Si(111), each top Si atom capped by one H, after adsorption of 5.2 H nm⁻², removal of one surface atom as SiH2(g), surface area of 1.15 nm² per cell by r2SCAN+rVV10 (remark: not checked against measurements; a rebuilt layer, which a real surface needn't reach; an upper bound) -> ΔE_removal at the most favorable site found, with any ligands drawn from the surface 3.03 eV
hydroxylated MgO(111), with 13.1 bridging OH per nm², after adsorbing 1.1 HF per nm², removal of one surface atom as H2O(g), 0.92 nm² cell by rev-vdW-DF2//r2SCAN+rVV10 (remark: not checked against measurements; a rebuilt layer, which a real surface needn't reach; an upper bound) -> ΔE_removal at the most favorable site found, with any ligands drawn from the surface 0.57 eV
hydroxylated bixbyite Y2O3(111), with 3.1 bridging OH per nm², after adsorbing 3.1 HF per nm², removal of one surface atom as H2O(g), 1.94 nm² cell by r2SCAN+rVV10 (remark: not checked against measurements; a rebuilt layer, which a real surface needn't reach; an upper bound) -> ΔE_removal at the most favorable site found, with any ligands drawn from the surface 1.66 eV
Cl-substituted a-HfO2, 5.0 of the initial 6.7 OH per nm² exchanged for Cl, removal of one surface atom as HfCl4(g), surface area of 1.20 nm² per cell by RPBE//r2SCAN+rVV10 (remark: not checked against measurements; a rebuilt layer, which a real surface needn't reach; an upper bound; one patch of a glass that a learned potential made) -> ΔE_removal at the most favorable site found, with any ligands drawn from the surface 3.20 eV